Simulation summary

r²SCAN+rVV10 run on Na2ThSnSe4 [P2/m] finished: hole mass 7° off the ab-plane normal = 0.33 m_e, mh* along b = 1.5 m_e, hole effective mass mh* at 7° from [100] = 3.8 m_e
HSE06 run on ZrRbS₂F [P2₁/m, monoclinic] finished: calculated VBM–CBM gap = 2.6 eV